iridium (space group Fm-3m), randomly distributed substitutional Hf on Ir sites, 12.0 defects per 100 lattice sites
functional: PBEsol
d<sub>min</sub>(Hf–Hf): 2.80 Å
d<sub>min</sub>(Hf–Ir): 2.61 Å
d<sub>min</sub>(Ir–Ir): 2.63 Å